Calculated properties

Crystal	Symmetry	Method	Theoretical E_gap [eV]
Ti₄CoZn₃	P4/mmm	PBEsol	0.00